(101) surface of α-cristobalite SiO2 with 4.9 Q³ silanols/nm², band of the Hf-O stretch of OH bonded to Hf (one mode per cell) at the reacting site after the step O-Hf(NEtMe)(OH)2* + H2O → O-Hf(OH)3* + HNEtMe (earlier: Hf(NEtMe)4 binds at O-H and loses NEtMe as HNEtMe, then H2O replaces the grafted group's NEtMe with OH, releasing HNEtMe (twice)), cell covering 1.6 square nanometres | r²SCAN+rVV10 (remark: not checked against measurements; the product may have lower forms) | infrared band strength per cell for out-of-plane polarisation: 94 km/mol
monoclinic HfO2, Hf-site Sr neighboring Hf-site Ta, charge 0, spin 1/2, about C1 symmetry, nucleus: Ta with 7 O at 1.86 to 2.23 Å, part of the defect, 3.87 Å from the atom with the most spin | hybrid DFT (HSE06) | Voronoi atomic spin population ρ: 0.000 electrons